Calculated properties

| formula | space group | functional | remark | undoped conductivity over relaxation time (third, 300 K) [×10¹⁸ per Ω m s] | undoped conductivity over relaxation time (third, 600 K) [×10¹⁸ per Ω m s] | undoped conductivity over relaxation time (third, 900 K) [×10¹⁸ per Ω m s] |
|---|---|---|---|---|---|---|
| monoclinic Ag2HgSiTe3Se | Cm, monoclinic | r2SCAN with spin–orbit coupling | The undoped crystal's own electrons and holes change the coefficient by 10 μV/K or more up to 10¹⁸ per cm³ at 600 K and up to 10¹⁹ at 900 K, and the second set's often at heavier doping and lower temperature too. Those values, of which some even have their sign reversed, hang on the gap, and on giving electrons and holes the same relaxation time. r2SCAN usually makes a gap too narrow. HSE06 gives these bands a gap of 0.83 eV | 0.00011 | 0.028 | 0.24 |